Simulation summary

At the r²SCAN level, tetragonal RhAl₄ in I4/m shows a density of 4.809 g/cm³, a mean distance to the nearest neighbour of 2.696 Å, a lattice constant a of 6.155 Å, a lattice constant c of 3.843 Å and a mean distance from Al to its 12 nearest neighbours of 2.743 Å. At the HSE06 level, monoclinic Cu₂AlGaTe₄ in Pc (2 + 2 superlattice) shows a mean distance from Ga to its 4 nearest neighbours of 2.642 Å and a mean distance from Al to its 4 nearest neighbours of 2.633 Å.